First-principles data

When a two-dimensional (2D) nanosheet of PbLa₂I₂ (R-3m) (2 layers thick) is calculated with HSE06+D3, the E_vac − E_CBM is 3.99 eV.

When a (010)-oriented surface of HgSn₂Pb₂S₅ (Cm) (film 6.2 angstroms in thickness) is calculated with HISS+SOC, the E_vac − E_CBM is 4.20 eV.

When the (010) surface of Sr2Bi2O2S3 (C2/m) (7.9 Å film) is calculated with HISS, the E_vac − E_CBM is 2.26 eV.

We ran AM05 on a (11-20)-oriented surface of CuNaBrI (P3m1) (film 8.7 angstroms in thickness) and found that its E_vac − E_CBM is 2.04 eV.

We ran HSE06 on a (11-20)-oriented surface of MgSrSe₂ (R-3m) (film 10.3 angstroms in thickness) and found that its E_vac − E_CBM is 2.41 eV.

We ran PBEsol on a (001)-oriented surface of NbTl₂CsTe₄ (I-42m) (film 9.0 angstroms in thickness) and found that its E_vac − E_CBM is 3.56 eV.

We ran HSE06@PBE on a (001)-oriented slab of AgCsCl₂ (ca. 11 Å thick) and found that its E_vac − E_CBM is 2.27 eV.

We ran SCAN on a (10-10)-oriented surface of Nb₂ZrBaO₈ (P-3m1) (film 5.1 angstroms in thickness) and found that its E_vac − E_CBM is 4.83 eV.

When the (010) surface of K2PbSSe (P21/m) (8.6 Å film) is calculated with r2SCAN, the E_vac − E_CBM is 1.46 eV.

We ran r2SCAN on the (010) surface of KTlCu2Cl4 (I222) (11.0 Å film) and found that its E_vac − E_CBM is 2.87 eV.

When a (001)-oriented surface of GeSi₂ (I4₁/amd) (slab thickness 12.4 Å, H-passivated) is calculated with r2SCAN, the E_vac − E_CBM is 3.81 eV.

When a (11-20)-oriented surface of In₄N₃As (P3m1) (film 5.5 angstroms in thickness) is calculated with r²SCAN+D3(BJ)-ATM, the E_vac − E_CBM is 4.67 eV.

We ran HSE06 on the (010) surface of Al5P4As (Cm) (7.8 Å film) and found that its E_vac − E_CBM is 4.15 eV.

We ran HSE06 on a (100)-oriented surface of CrCa₂N₃ (P-1) (film 4.7 angstroms in thickness) and found that its E_vac − E_CBM is 1.38 eV.

When a (010)-oriented surface of WYN₃ (Ama2) (film 7.2 angstroms in thickness) is calculated with vdW-DF-C09, the E_vac − E_CBM is 2.89 eV.

We ran r2SCAN on a (110)-oriented surface of SnCu₂S₂Se (Cmc2₁) (film 5.8 angstroms in thickness) and found that its E_vac − E_CBM is 4.40 eV.

When a (11-20)-oriented slab of CrMgRbBr₆ (about 10 Å thick, with chlorine in place of the outermost bromine) is calculated with WC, the E_vac − E_CBM is 5.18 eV.

When a (010)-oriented surface of W₂K₂O₇ (P2₁/c) (film 20.6 angstroms in thickness) is calculated with LDA, the E_vac − E_CBM is 3.85 eV.

When a (100)-oriented surface of CdMg₂S₂Se (Cmc2₁) (film 18.5 angstroms in thickness) is calculated with LDA, the E_vac − E_CBM is 3.97 eV.

We ran optPBE-vdW on a two-dimensional (2D) nanosheet of CuB₂C₈N₈ and found that its E_vac − E_CBM is 8.22 eV.

We ran EV93 on a (11-20)-oriented surface of Al₂In₂AsSb₃ (P3m1) (film 11.0 angstroms in thickness) and found that its E_vac − E_CBM is 3.38 eV.

When the (11-20) surface of SrBiO3 (R-3) (12.2 Å film) is calculated with HSE06, the E_vac − E_CBM is 3.41 eV.

We ran r²SCAN+D3(BJ) on a (001)-oriented surface of InLiSi₂O₆ (C2/c) (film 7.6 angstroms in thickness) and found that its E_vac − E_CBM is 3.99 eV.

We ran r2SCAN on a (11-20)-oriented surface of PbTe (P6₃/mmc) (film 11.2 angstroms in thickness) and found that its E_vac − E_CBM is 4.28 eV. As measured, PbTe (Fm-3m) has an electron affinity of 4.7 eV.

When a two-dimensional (2D) nanosheet of As₂O₃ is calculated with HISS, the E_vac − E_CBM is 1.58 eV.

When a (010)-oriented surface of Zn₃Hg₂Se₄Te (R3m) (film 8.4 angstroms in thickness) is calculated with LDA, the E_vac − E_CBM is 4.68 eV.

We ran LDA on a two-dimensional (2D) nanosheet of AlPSe₃ (R3) (1-layer slab) (remark: doubtful) and found that its E_vac − E_CBM is 4.23 eV.

We ran r2SCAN on a (010)-oriented surface of FeSeS (P2₁/c) (film 8.3 angstroms in thickness) and found that its E_vac − E_CBM is 4.88 eV.

When a (11-20)-oriented surface of ZnHgSSe (R3m) (film 6.0 angstroms in thickness) is calculated with HSE06, the E_vac − E_CBM is 3.96 eV.

When a (001)-oriented surface of GeSiO₄ (P-42₁m) (film 16.7 angstroms in thickness) is calculated with HSE06@PBE, the E_vac − E_CBM is 4.77 eV.

When a sheet of Bi2S2Te (R3m) (1 layer) is calculated with HSE06+D3 (remark: doubtful), the E_vac − E_CBM is 5.10 eV.

We ran LDA on a (110)-oriented surface of Al₂GaAs₃ (Cmc2₁) (film 12.0 angstroms in thickness) and found that its E_vac − E_CBM is 4.10 eV.